HSE06 gives YSb3Te6 (R3m, rhombohedral) a computed energy band gap of 0.69 eV.